Calculated properties

When the 12 In atoms in amorphous oxide with a metal composition of In:Ga:Zn = 1:1:4 (pristine, quenched model 5) is calculated with HSE06 on r²SCAN geometries (remark: such values missed their lab check, which had only other elements; a learned potential made the glass), the mean size of the quadrupole coupling C_Q of ¹¹⁵In (over all) is 183 MHz, the mean size of the quadrupole coupling C_Q of ¹¹⁵In (over the 8 bonded to 5 O) is 187 MHz and the mean size of the quadrupole coupling C_Q of ¹¹⁵In (over the 3 bonded to 6 O) is 167 MHz.